crystal & symmetry & system & functional & remark & result \\
\hline
2H-WS$_{2}$ & P6$_{3}$/mmc & potassium atom occupying a tungsten lattice site (K$_{\mathrm{W}}$), dopant-favourable growth limit, (Δμ_K, Δμ_W) = (-2.6, -2.74) eV with respect to the elements & r2SCAN+rVV10 with HSE06 band edges & not converged with the cell's size; not checked against measurements & defect formation energy ΔH$_{D}$,q (q = 0, E$_{F}$ = E$_{V}$) 6.90 eV; defect formation energy ΔH$_{D}$,q (q = -1, E$_{F}$ = E$_{V}$) 7.27 eV; formation energy for E$_{F}$ in the middle of the band gap 6.48 eV \\
decomposition of adsorbed CH$_{2}$C(C)CCHCHC to adsorbed CCHCHC and adsorbed CH$_{2}$CC on the Ru(0001) surface & - & - & rev-vdW-DF2 & not checked against measurements & reaction energy for separately adsorbed reactants and products -0.33 eV \\